DFT results

* K4SrBr6 (space group R-3c): hybrid DFT (HSE06) calculated smallest direct band-gap energy E$_g$,dir 5.51 eV, calculated band gap including spin-orbit coupling 5.36 eV, calculated minimum direct band gap with spin-orbit coupling 5.36 eV
* RhUSi (space group Pnma): DFT (r2SCAN) Fermi-level density of states 0.94 per eV per atom
* La10Sn3As3 (space group P-62m): DFT (r2SCAN) number of interstitial electrons per formula unit 0.42
* Pd$_2$Mg$_3$Y$_2$ (space group C2/m): DFT (r2SCAN) imaginary part of the interband dielectric function at 0.5 eV 74, imaginary part of the interband dielectric function at 0.75 eV 57, imaginary part of the interband dielectric function at 1 eV 38, imaginary part of the interband dielectric function at 1.25 eV 27, imaginary part of the interband dielectric function at 1.5 eV 22, imaginary part of the interband dielectric function at 2 eV 13
* Ce2Ni2Sn (space group Immm): DFT (r2SCAN) nickel electric field gradient (V$_{zz}$) 5.92 ×10²¹ V/m², EFG asymmetry parameter η at the Ni site 0.48, magnitude of e²qQ/h at the Ni site 23.2 MHz, highest NQR transition frequency for Ni 12.0 MHz, tin electric field gradient (V$_{zz}$) -4.54 ×10²¹ V/m², EFG asymmetry parameter η at the Sn site 0.65
* In$_2$Ag$_8$Cu (space group C2/m): DFT (r2SCAN) CIELAB lightness L* 89, CIELAB a* (+ red, − green) 1, CIELAB b* 6, colour coordinate C* (CIELAB) 6
* YLi$_8$O$_6$ (space group R$\bar{3}$): DFT (r2SCAN) calculated E$_g$ 0.0 eV
* BiLa$_3$S$_6$ (space group R$\bar{3}$): r²SCAN+SOC energy separation of the spin-split valence bands 0.00 meV, valence-band spin-splitting strength α$_v$ 0.00 eV Å, conduction-electron spin splitting 0.00 meV, conduction-band spin-splitting coefficient α 0.00 eV Å
* Cu3TiTe3Se (space group R3m): r²SCAN+rVV10 product of resistivity and electron mean free path along the least favourable axis 29.3 ×10⁻¹⁶ Ω m²
* CaCu2O2 (space group I41/amd): DFT (r2SCAN) C$_{11}$ 108 GPa, C$_{12}$ 50.2 GPa, C$_{13}$ 90.4 GPa, C$_{33}$ 268 GPa, C$_{44}$ 27.3 GPa, C$_{66}$ 24.9 GPa
* Cs3RbNp2Se6 (space group C2/m): r²SCAN+rVV10 hole effective mass along [010] 0.89 m_0, hole eff. mass (c direction) 2.7 m_0, hole effective mass along a* 7.8 m_0
* ThMnSe$_3$ (space group Cmcm): DFT (r2SCAN) electron density-of-states effective mass 1.2 m_0, 300 K effective density of conduction-band states N$_C$ 3.4e+19 per cm³, energy separation to the next conduction band of the same spin 0.41 eV, effective mass of a hole (m*$_h$) 0.50 m_0, m$_h$* (DOS) 0.61 m_0, effective density of states in the valence band at 300 K 1.2e+19 per cm³
* TaScP (space group Pnma): DFT (r2SCAN) plasma energy 3.04 eV, v$_F$,rms 3.94 ×10⁵ m/s, ρ$_{0λ}$ product 21.5 ×10⁻¹⁶ Ω m², smallest principal plasma frequency 2.15 eV, largest principal value of ω$_p$ 3.47 eV, electrical resistivity times electron mean free path (ρ·λ) for transport along the best axis 15.1 ×10⁻¹⁶ Ω m²
* Pu$_2$NaK$_3$O$_6$ (space group C2/m): DFT (r2SCAN) magnitude of the spin contribution to the plutonium magnetic moment in the presence of SOC 3.44 μ_B, total spin mag. moment incl. SO coupling 7.71 μB per formula unit
* SnNi$_5$S$_2$ (space group I4/mmm): r²SCAN+rVV10 shear modulus 37.1 GPa, E-modulus 93.2 GPa, Poisson's coefficient ν 0.26, mass density 6.93 g cm⁻³, bulk modulus 54.9 GPa, universal elastic anisotropy (A$_U$) 2.2
* TiNi9Al2 (space group P4/mmm): DFT (r2SCAN) reflectance at a wavelength of 450 nm 62 %, reflectance at a wavelength of 550 nm 65 %, reflectance at a wavelength of 633 nm 68 %, reflectance at a wavelength of 650 nm 69 %